Calculated properties

PBEsol gives LuBiC3N6 (space group R3, rhombohedral) ((0001) biaxial strain, ε = +1%) a volume of 16.5 Å³ per atom.
HSE06 gives Mg2SnS2Te (space group P3m1, trigonal) (remark: doubtful: it includes the strain energy of another functional's geometry) an energy of formation of -0.93 eV per atom.